HSE12 run on hexagonal ZrO [P-62m], P substituting for O, 1 in 18 finished: electronic density of states near the Fermi level (within about 0.4 eV) = 0.066 states/eV per atom
r²SCAN run on tetragonal Fe4Pt3Pd [P4/mmm, tetragonal], neutral palladium vacancy, 32-atom host supercell finished: electronic density of states near the Fermi level (within about 0.4 eV) = 0.621 states/eV per atom, spin polarization around the Fermi energy = -54.74 %, net spin magnetic moment per cell = 55.56 μB, maximum spin magnetic moment on a single atom = 3.198 μB
HSE12 run on Rh4CuZnGa2 [P4/mmm], neutral Rh-on-Zn antisite, 32-atom cell finished: electronic density of states near the Fermi level (within about 0.4 eV) = 0.330 states/eV per atom
HSE12s run on tetragonal Nb6MoRu [I4/mmm, tetragonal] finished: electronic density of states near the Fermi level (within about 0.4 eV) = 0.593 states/eV per atom
GGA-PBEsol run on tetragonal TiTaCu2Ge4 [P4mm, tetragonal], neutral germanium vacancy (next to 4 Ge, 2 Ta and 2 Ti), 32-atom host supercell finished: electronic density of states near the Fermi level (within about 0.4 eV) = 0.367 states/eV per atom
HSE12s run on monoclinic TiAl5 [C2/m, monoclinic], substitutional gallium on the aluminum site (site 1 of 3), sublattice concentration 1/30 finished: electronic density of states near the Fermi level (within about 0.4 eV) = 0.481 states/eV per atom
HSE run on monoclinic ScZr5N6 [C2/m, monoclinic], substitutional hafnium on the zirconium site (site 3 of 3), sublattice concentration 1/15 finished: electronic density of states near the Fermi level (within about 0.4 eV) = 0.251 states/eV per atom
GGA-PBEsol run on monoclinic Ag3In [C2/m, monoclinic], substitutional lead on the indium site, sublattice concentration 1/8 finished: electronic density of states near the Fermi level (within about 0.4 eV) = 0.304 states/eV per atom